formula & space group & system & theory & EA [eV] \\
\hline
SrZn$_{2}$As$_{2}$ (strontium zinc arsenide) & P-3m1, trigonal & (10-12) slab, top layer half a layer of Sr, then Zn, from the bulk band edges & DFT-HSE06 & 2.18 \\